Relaxed structures from a DFT study of N on As's site at the As core of the 30° Shockley partial in GaAs (F-43m)

They can include metastable forms and reference structures, such as a clean host or a free molecule. Learned potentials proposed many of the starting structures, and made any amorphous part.

The defect in the dipole's cell (As287Ga288N, charge -2), relaxed in r2SCAN:
576
Lattice="21.4436 -19.6645 0.9696 20.3312 19.6645 -0.8532 0 0 16.0337" pbc="T T T"
As 12.495 9.396 -0.358
Ga 28.729 10.27 -0.284
As 17.18 6.118 -0.184
As 24.152 6.129 -0.152
Ga 26.457 6.956 -0.204
As 19.489 9.39 -0.163
As 26.434 9.411 -0.208
Ga 14.826 10.208 -0.232
Ga 21.808 10.212 -0.156
As 14.857 12.671 -0.204
Ga 24.14 13.495 -0.151
As 21.906 2.851 -0.072
Ga 17.222 3.661 -0.114
Ga 24.211 3.675 -0.098
Ga 19.502 6.934 -0.15
As 21.823 12.667 -0.121
Ga 17.19 13.484 -0.13
As 24.185 15.945 -0.079
Ga 22.011 0.397 0.046
As 17.258 15.94 -0.043
Ga 19.594 16.772 -0.015
Ga 14.995 0.389 0.081
Ga 26.858 -2.86 0.236
As 12.683 -0.425 0.195
Ga 12.908 -2.859 0.264
As 29.296 -6.942 0.402
As 31.643 -3.587 0.395
Ga 10.666 -6.069 0.481
Ga 31.624 -6.071 0.495
As 10.613 -3.612 0.494
As 8.389 -6.957 0.599
Ga 6.169 -2.889 0.707
Ga 34.001 -2.808 0.862
As 6.424 -0.447 0.884
Ga 4.127 0.4 0.965
As 41.226 -0.43 1.114
Ga 38.941 0.41 1.168
As 4.273 2.861 1.207
As 34.164 -0.364 1.281
Ga 6.646 3.617 1.298
As 6.663 6.096 1.386
Ga 34.491 3.753 1.506
As 34.527 6.196 1.535
Ga 8.993 6.916 1.555
Ga 11.33 10.248 1.617
As 11.313 2.682 1.699
As 32.19 2.999 1.674
As 13.65 6.064 1.723
Ga 29.907 7.015 1.67
As 29.888 9.455 1.692
Ga 13.649 3.575 1.799
Ga 27.675 3.686 1.848
As 27.621 6.144 1.789
Ga 15.98 6.905 1.804
As 15.988 9.375 1.784
As 22.973 9.402 1.843
Ga 18.316 10.199 1.838
Ga 25.285 10.237 1.806
As 25.297 12.693 1.84
As 18.415 2.851 1.907
As 25.378 2.857 1.909
Ga 20.729 3.667 1.918
As 20.676 6.123 1.861
Ga 22.99 6.946 1.852
As 18.343 12.66 1.875
Ga 20.669 13.485 1.892
As 23.211 -0.423 2.046
As 30.041 -0.408 1.952
Ga 25.511 0.403 2.007
As 20.732 15.942 1.976
Ga 23.061 16.774 1.953
As 16.209 -0.419 2.087
Ga 18.517 0.398 2.052
As 18.74 -16.79 2.21
Ga 21.058 -15.966 2.18
As 21.038 -3.689 2.188
Ga 16.361 -2.869 2.206
Ga 23.349 -2.875 2.191
Ga 11.21 0.19 2.171
As 21.115 -13.509 2.254
Ga 16.501 -12.666 2.311
Ga 23.439 -12.696 2.268
As 16.502 -10.217 2.332
As 23.456 -10.237 2.292
Ga 18.812 -9.406 2.29
Ga 25.784 -9.429 2.338
As 18.787 -6.954 2.271
As 25.771 -6.969 2.308
Ga 14.135 -6.123 2.341
Ga 21.099 -6.142 2.257
As 14.065 -3.678 2.285
As 28.051 -3.682 2.284
Ga 30.372 -2.822 2.32
Ga 11.859 -9.377 2.446
Ga 28.095 -6.141 2.379
Ga 32.169 0.657 2.374
As 30.453 -10.266 2.485
As 11.826 -6.924 2.457
As 32.794 -6.937 2.536
Ga 9.52 -2.55 2.511
N 9.546 -0.648 2.509
Ga 7.275 -6.115 2.627
As 7.304 -3.664 2.697
Ga 35.136 -6.152 2.757
As 35.193 -3.693 2.844
Ga 7.893 0.213 2.836
Ga 37.552 -2.892 2.939
As 2.914 -0.427 2.942
Ga 0.614 0.41 3.017
As 37.791 -0.438 3.151
Ga 35.509 0.367 3.247
As 7.85 2.721 3.289
As 35.62 2.857 3.458
Ga 33.373 7.015 3.55
Ga 10.154 3.596 3.616
As 10.167 6.077 3.6
As 12.496 9.399 3.649
Ga 31.082 3.855 3.687
As 31.048 6.271 3.676
Ga 12.491 6.92 3.699
Ga 28.735 10.244 3.719
As 14.896 2.829 3.841
As 28.839 2.865 3.839
As 17.176 6.112 3.824
Ga 26.461 6.957 3.799
As 19.487 9.387 3.843
As 26.432 9.407 3.798
Ga 14.825 10.215 3.775
As 14.851 12.68 3.805
As 21.908 2.85 3.93
Ga 17.22 3.655 3.888
Ga 24.21 3.671 3.906
As 24.156 6.126 3.853
Ga 19.499 6.93 3.856
Ga 21.806 10.211 3.85
As 21.823 12.666 3.886
Ga 17.184 13.487 3.881
Ga 24.139 13.495 3.86
As 24.186 15.947 3.942
As 19.736 -0.421 4.046
Ga 22.036 0.397 4.033
Ga 28.91 0.383 3.975
As 17.245 15.944 3.973
Ga 19.58 16.774 3.992
As 26.626 -0.423 4.053
Ga 14.98 0.38 4.066
As 22.211 -16.791 4.173
Ga 17.586 -15.966 4.231
Ga 24.55 -15.978 4.183
As 17.559 -3.689 4.202
As 24.531 -3.698 4.217
Ga 19.86 -2.872 4.176
As 12.659 -0.452 4.155
As 17.644 -13.507 4.297
As 24.601 -13.516 4.27
Ga 19.957 -12.689 4.265
Ga 26.939 -12.713 4.338
As 19.97 -10.232 4.29
Ga 15.343 -9.4 4.342
Ga 22.288 -9.418 4.291
As 15.315 -6.955 4.325
As 22.268 -6.963 4.269
Ga 24.589 -6.154 4.295
Ga 17.62 -6.139 4.272
Ga 12.909 -2.881 4.316
Ga 26.847 -2.869 4.251
As 13.036 -10.21 4.416
As 26.959 -10.244 4.356
As 29.299 -6.94 4.41
As 31.658 -3.585 4.399
Ga 29.289 -9.417 4.462
Ga 10.664 -6.094 4.476
Ga 31.629 -6.07 4.501
As 10.604 -3.632 4.479
As 8.388 -6.979 4.609
Ga 6.169 -2.876 4.741
As 6.452 -0.428 4.828
Ga 34.04 -2.845 4.854
Ga 4.134 0.399 4.936
Ga 32.251 0.653 4.858
As 41.189 -0.425 5.113
Ga 38.893 0.411 5.195
As 4.27 2.858 5.211
As 34.373 -0.429 5.275
Ga 6.639 3.617 5.267
As 6.661 6.097 5.371
Ga 34.51 3.759 5.477
As 34.533 6.199 5.53
As 32.226 2.979 5.635
Ga 8.99 6.917 5.566
Ga 11.328 10.247 5.625
As 11.377 2.766 5.715
As 13.673 6.101 5.735
Ga 29.901 7.014 5.709
As 29.888 9.449 5.712
Ga 13.703 3.63 5.816
Ga 27.666 3.687 5.826
As 27.615 6.142 5.797
Ga 16 6.926 5.814
As 15.996 9.388 5.79
Ga 18.322 10.204 5.845
Ga 25.27 10.204 5.816
As 30.238 -0.35 5.947
As 18.423 2.849 5.909
As 25.371 2.855 5.916
Ga 20.734 3.664 5.923
As 20.675 6.118 5.866
Ga 22.987 6.934 5.857
As 22.959 9.386 5.851
As 25.262 12.65 5.853
As 18.345 12.661 5.879
Ga 20.667 13.486 5.898
As 16.272 -0.428 6.038
Ga 18.564 0.398 6.029
Ga 25.475 0.401 6.041
As 20.721 15.942 5.979
Ga 23.041 16.781 5.959
As 23.187 -0.427 6.063
As 18.728 -16.788 6.22
Ga 21.051 -15.966 6.187
As 21.035 -3.691 6.194
Ga 16.4 -2.877 6.204
Ga 23.345 -2.878 6.199
As 21.111 -13.507 6.262
Ga 16.506 -12.665 6.313
Ga 23.436 -12.692 6.272
As 16.503 -10.217 6.337
As 23.456 -10.232 6.299
Ga 18.813 -9.407 6.297
Ga 25.785 -9.422 6.347
As 18.787 -6.956 6.277
As 25.777 -6.959 6.317
Ga 14.158 -6.162 6.341
Ga 21.097 -6.143 6.264
As 14.117 -3.718 6.28
As 28.073 -3.662 6.289
Ga 30.399 -2.784 6.318
Ga 11.61 0.342 6.25
Ga 11.874 -9.428 6.433
As 11.859 -6.991 6.42
Ga 28.105 -6.126 6.385
As 30.451 -10.267 6.495
As 32.79 -6.937 6.546
Ga 7.234 -6.199 6.64
Ga 9.543 -3.005 6.622
As 7.234 -3.768 6.724
Ga 35.131 -6.15 6.775
As 35.176 -3.689 6.877
As 2.89 -0.419 6.914
Ga 37.529 -2.878 6.954
Ga 0.601 0.412 6.992
Ga 7.353 0.39 6.98
As 37.708 -0.416 7.19
As 9.528 -0.63 7.297
Ga 35.414 0.45 7.328
As 7.769 2.82 7.318
As 35.599 2.911 7.478
Ga 10.156 3.577 7.643
As 10.156 6.066 7.611
Ga 33.375 6.989 7.559
Ga 31.082 3.73 7.674
As 31.068 6.181 7.675
Ga 12.485 6.922 7.709
As 12.493 9.4 7.657
Ga 28.725 10.232 7.732
As 14.943 2.842 7.85
As 28.809 2.885 7.839
As 17.192 6.126 7.833
Ga 26.455 6.94 7.811
As 26.427 9.389 7.808
Ga 14.827 10.21 7.783
As 14.854 12.672 7.811
Ga 28.991 0.44 7.912
As 21.908 2.848 7.94
Ga 17.251 3.672 7.897
Ga 24.211 3.669 7.916
As 24.148 6.121 7.863
Ga 19.51 6.937 7.865
As 19.488 9.391 7.853
Ga 21.805 10.207 7.86
As 21.808 12.661 7.897
Ga 17.186 13.485 7.884
Ga 24.121 13.482 7.871
As 24.146 15.932 7.949
As 26.689 -0.411 8.033
As 17.247 15.941 7.97
Ga 19.577 16.775 7.997
As 12.96 -0.466 8.148
As 19.729 -0.421 8.061
Ga 15.202 0.398 8.061
Ga 22.023 0.394 8.051
As 22.205 -16.79 8.176
Ga 17.583 -15.957 8.244
Ga 24.542 -15.971 8.189
As 17.568 -3.693 8.215
As 24.536 -3.689 8.225
Ga 19.866 -2.873 8.188
As 17.639 -13.499 8.308
As 24.597 -13.512 8.273
Ga 19.954 -12.685 8.274
Ga 26.939 -12.725 8.34
As 19.968 -10.227 8.3
Ga 22.287 -9.414 8.299
As 15.32 -6.97 8.34
As 22.269 -6.958 8.278
Ga 17.622 -6.145 8.282
Ga 24.591 -6.147 8.303
Ga 12.986 -2.926 8.299
Ga 26.855 -2.86 8.252
As 26.959 -10.251 8.361
As 13.034 -10.233 8.428
Ga 15.342 -9.417 8.354
As 29.295 -6.94 8.42
As 31.643 -3.585 8.411
Ga 29.287 -9.417 8.471
Ga 10.736 -6.302 8.48
Ga 31.624 -6.069 8.512
As 10.756 -3.9 8.496
As 8.395 -7.004 8.618
Ga 6.117 -2.898 8.749
Ga 34.003 -2.805 8.877
As 6.163 -0.434 8.931
Ga 3.923 0.423 8.993
As 41.207 -0.426 9.103
Ga 38.926 0.412 9.169
As 4.23 2.871 9.232
As 34.171 -0.362 9.297
Ga 6.603 3.652 9.315
As 6.646 6.12 9.4
Ga 34.489 3.757 9.525
As 34.522 6.201 9.558
Ga 8.988 6.916 9.579
Ga 11.328 10.25 9.635
As 11.429 2.792 9.711
As 32.189 2.999 9.692
As 13.688 6.121 9.739
Ga 29.906 6.997 9.688
As 29.894 9.432 9.709
As 9.591 -0.639 9.847
Ga 13.74 3.658 9.818
As 27.618 6.133 9.807
Ga 16.012 6.939 9.822
As 15.999 9.398 9.801
Ga 25.273 10.208 9.822
As 18.434 2.853 9.924
As 25.374 2.854 9.927
Ga 20.74 3.669 9.934
Ga 27.672 3.678 9.867
As 20.679 6.122 9.877
Ga 22.99 6.937 9.869
As 22.963 9.389 9.86
Ga 18.324 10.21 9.855
As 18.338 12.666 9.891
As 25.27 12.655 9.855
Ga 20.658 13.485 9.911
As 30.042 -0.406 9.97
Ga 25.504 0.4 10.027
As 20.702 15.939 9.992
Ga 23.018 16.772 9.974
As 16.319 -0.425 10.097
As 23.202 -0.423 10.068
Ga 11.784 0.372 10.104
Ga 18.596 0.403 10.069
As 18.731 -16.788 10.224
Ga 21.047 -15.961 10.192
As 21.037 -3.687 10.209
Ga 16.419 -2.877 10.221
Ga 23.349 -2.875 10.209
As 21.11 -13.505 10.268
Ga 16.499 -12.667 10.331
Ga 23.434 -12.691 10.28
As 23.452 -10.233 10.307
Ga 18.81 -9.406 10.309
As 18.785 -6.954 10.293
As 25.769 -6.967 10.324
Ga 21.097 -6.142 10.276
As 14.136 -3.72 10.303
As 28.049 -3.68 10.301
Ga 30.371 -2.821 10.337
As 16.5 -10.218 10.355
Ga 25.781 -9.429 10.353
Ga 14.167 -6.167 10.356
Ga 28.093 -6.139 10.396
Ga 32.173 0.657 10.392
As 30.451 -10.266 10.503
Ga 11.888 -9.464 10.468
As 11.886 -7.04 10.479
Ga 9.583 -3.03 10.453
As 32.794 -6.936 10.552
Ga 7.244 -6.187 10.641
As 7.258 -3.749 10.705
Ga 35.136 -6.151 10.774
As 35.192 -3.691 10.861
Ga 7.502 0.352 10.887
Ga 37.55 -2.889 10.957
As 2.786 -0.428 10.974
Ga 0.522 0.416 11.039
As 37.8 -0.435 11.17
Ga 35.515 0.368 11.266
As 7.814 2.793 11.307
As 35.619 2.859 11.478
As 10.166 6.06 11.612
Ga 33.375 7.012 11.589
Ga 10.187 3.565 11.653
Ga 31.082 3.854 11.708
As 31.048 6.269 11.7
Ga 12.49 6.925 11.716
As 12.495 9.403 11.666
Ga 28.736 10.23 11.733
As 17.191 6.126 11.841
Ga 26.46 6.95 11.818
As 26.432 9.399 11.815
Ga 14.826 10.218 11.794
As 14.849 12.683 11.824
As 14.936 2.848 11.861
As 28.838 2.865 11.859
Ga 17.247 3.671 11.907
Ga 24.209 3.669 11.927
As 24.154 6.123 11.872
Ga 19.509 6.938 11.874
As 19.49 9.392 11.861
Ga 21.807 10.21 11.868
As 21.816 12.664 11.902
Ga 17.183 13.489 11.901
Ga 24.129 13.488 11.873
As 24.169 15.938 11.942
Ga 28.909 0.383 11.995
As 21.907 2.85 11.953
As 17.239 15.945 11.994
Ga 19.572 16.776 12.018
As 19.736 -0.417 12.099
As 26.622 -0.422 12.073
Ga 15.127 0.397 12.069
Ga 22.035 0.397 12.068
As 22.184 -16.787 12.191
Ga 24.52 -15.961 12.208
As 17.567 -3.686 12.241
As 24.528 -3.698 12.238
Ga 19.867 -2.869 12.205
As 12.86 -0.438 12.157
Ga 17.584 -15.965 12.251
As 17.642 -13.505 12.318
As 24.588 -13.504 12.288
Ga 19.956 -12.688 12.284
As 19.967 -10.231 12.311
Ga 22.286 -9.418 12.31
As 22.266 -6.962 12.289
Ga 24.588 -6.154 12.314
Ga 17.622 -6.137 12.3
Ga 12.955 -2.893 12.286
Ga 26.845 -2.868 12.27
Ga 26.928 -12.707 12.363
As 26.956 -10.239 12.374
Ga 15.343 -9.402 12.372
As 15.319 -6.957 12.365
As 29.299 -6.939 12.427
As 31.659 -3.585 12.417
As 13.037 -10.214 12.475
Ga 29.289 -9.417 12.481
Ga 10.716 -6.199 12.471
Ga 31.629 -6.07 12.519
As 10.696 -3.774 12.474
As 8.402 -6.997 12.617
Ga 6.145 -2.879 12.743
Ga 34.041 -2.845 12.873
As 6.258 -0.422 12.877
Ga 32.256 0.652 12.877
Ga 3.996 0.409 12.954
As 41.177 -0.425 13.166
Ga 38.886 0.409 13.231
As 4.242 2.863 13.223
As 34.38 -0.43 13.294
Ga 6.615 3.629 13.303
As 6.653 6.105 13.396
Ga 34.512 3.758 13.503
As 34.534 6.199 13.564
Ga 8.992 6.909 13.581
Ga 11.328 10.246 13.644
As 9.442 -0.573 13.684
As 11.411 2.779 13.729
As 32.228 2.978 13.655
As 13.682 6.118 13.747
Ga 29.902 7.024 13.73
As 29.887 9.461 13.737
Ga 13.712 3.653 13.825
Ga 27.666 3.691 13.846
As 27.616 6.148 13.818
Ga 16.006 6.936 13.828
As 16 9.396 13.808
Ga 25.273 10.213 13.83
As 18.419 2.852 13.937
As 25.371 2.857 13.937
Ga 20.731 3.665 13.946
As 20.675 6.12 13.887
Ga 22.988 6.937 13.876
As 22.963 9.39 13.868
Ga 18.326 10.209 13.863
As 18.349 12.665 13.898
As 25.272 12.66 13.86
Ga 20.672 13.489 13.918
As 30.24 -0.35 13.964
As 20.73 15.943 13.996
Ga 23.054 16.78 13.975
As 16.233 -0.415 14.127
As 23.185 -0.426 14.094
Ga 11.603 0.328 14.131
Ga 18.537 0.4 14.086
Ga 25.474 0.402 14.064
As 18.723 -16.79 14.241
Ga 21.044 -15.964 14.212
As 21.033 -3.689 14.224
Ga 16.385 -2.864 14.232
Ga 23.344 -2.877 14.222
As 21.109 -13.507 14.283
Ga 16.506 -12.662 14.337
Ga 23.434 -12.69 14.297
As 23.456 -10.231 14.319
Ga 18.812 -9.405 14.32
As 18.785 -6.953 14.306
As 25.778 -6.96 14.335
Ga 21.096 -6.142 14.287
As 14.096 -3.688 14.31
As 28.074 -3.662 14.306
Ga 30.399 -2.785 14.336
As 16.503 -10.214 14.366
Ga 25.786 -9.423 14.369
Ga 14.143 -6.134 14.368
Ga 28.105 -6.126 14.403
As 30.452 -10.272 14.509
Ga 11.865 -9.387 14.489
As 11.838 -6.94 14.505
Ga 9.538 -2.847 14.465
As 32.79 -6.938 14.565
Ga 7.245 -6.175 14.636
As 7.267 -3.747 14.699
Ga 35.131 -6.151 14.796
As 35.177 -3.69 14.898
Ga 7.578 0.344 14.901
Ga 37.531 -2.88 14.979
As 2.906 -0.423 14.986
Ga 0.616 0.41 15.049
As 37.711 -0.419 15.225
As 7.79 2.799 15.315
Ga 35.416 0.445 15.353
As 35.603 2.904 15.498
As 10.16 6.06 15.621
Ga 33.37 7.008 15.587
Ga 10.148 3.567 15.652
Ga 31.084 3.736 15.692
As 31.068 6.189 15.695
Ga 12.482 6.916 15.726
Ga 28.995 0.442 15.928
As 14.904 2.838 15.868
As 28.812 2.888 15.856
As 26.695 -0.41 16.049
As 19.709 -0.419 16.102
As 22.21 -16.79 16.197
Ga 24.548 -15.973 16.213
As 17.546 -3.684 16.246
As 24.539 -3.69 16.243
Ga 19.85 -2.871 16.213
Ga 17.586 -15.96 16.266
As 17.643 -13.502 16.328
As 24.601 -13.514 16.297
Ga 19.957 -12.687 16.295
As 19.972 -10.23 16.319
Ga 22.29 -9.416 16.32
As 22.273 -6.959 16.297
Ga 17.611 -6.135 16.306
Ga 24.594 -6.147 16.321
Ga 26.944 -12.729 16.37
As 26.961 -10.254 16.383
Ga 15.335 -9.397 16.377
As 15.304 -6.948 16.368
As 13.026 -10.207 16.469
Ga 29.289 -9.42 16.487
